We ran PBE0-D3(BJ) on the gas-phase reaction ZnMe(OAc) → ZnMe + OAc and found that its shortest Zn-O bond length to the leaving ligand in the reactant is 2.033 Å, its maximum Zn-O distance to the leaving ligand in the reactant is 2.036 Å, its total Wiberg-Mayer bond order to the leaving ligand is 0.34, its Σq_Bader over the atoms of the leaving ligand, reactant state is -0.70 e and its bond snapping energy (electronic, unrelaxed fragments) is 445 kJ/mol.